DFT results

formula	symmetry	case	theory	remark	result	experiment
LiMnF4 (lithium manganese fluoride)	#1	-	r2SCAN+U	the magnetic order is undecided	maximum local magnetic moment 3.28 μB; magnetisation μ0M 0.40 T; energy by which FM order is favored over the best competing order 0.0 meV per magnetic atom	-
Pr2MgO4 (praseodymium magnesium oxide)	#64	-	HSE06	4f levels left out	calculated bandgap energy 4.76 eV	-
Y2Cu2O5 (yttrium copper oxide)	#18	-	r2SCAN	-	density 5.39 g/cc; cohesive energy 5.82 eV/atom	-
sodium strontium orthoborate	#14	-	r2SCAN	-	cell volume per atom 12.1 A^3/atom	-
common salt	#194	-	r2SCAN	-	density 1.80 g/cc; energy relative to competing phases 59 meV per atom; cohesive energy 3.23 eV/atom	NaCl (Fm-3m): cohesive energy = 153 kcal/mol; NaCl (halite, Fm-3m): density = 2.17 g/cm³ (298 K)
intermetallic Pd7Ga2	#2	-	PBE	-	shear modulus μ 28 GPa; modulus of elasticity in tension 80 GPa	-
ordered Cd0.5Zn0.5Cr2Se4	#216	-	r2SCAN	-	maximum local magnetic moment 2.93 μB; magnetisation μ0M 0.46 T; energy by which FM order is favored over the best competing order 10 meV per magnetic atom	-
Ta2CCl2	#166	spin-restricted	r2SCAN+rVV10	-	density 8.74 g/cc; cohesive energy 6.54 eV/atom; density of states at the Fermi level 0.31 per eV per atom	-